First-principles data

* AlGa2N3 (Cc), -1.5% uniaxial strain along [100], other dimensions held: TASK mean electron mass 0.25 m_e
* Al2 Hf1 O6 Sr1 (R32, No. 155), at 8 GPa: PBEsol mean electron mass 0.71 m_e
* Br3 Cl3 Sc2 (R3, No. 146): r²SCAN+D3(BJ) (remark: doubtful) mean electron mass 2.85 m_e
* Br6 Ge1 K2 (P21/c, No. 14): PBE mean electron mass 0.64 m_e
* zinc-blende AlP (F-43m): PBE+D4 mean electron mass 0.32 m_e
* O6 Pb2 Ti1 Zr1 (Amm2, No. 38): PBEsol (remark: doubtful) mean electron mass 0.46 m_e
* cubic RbPbI3 (Pm-3m): WC mean electron mass 0.16 m_e
* YSi2NbO8 (I-4m2): r2SCAN (remark: doubtful) mean electron mass 2.39 m_e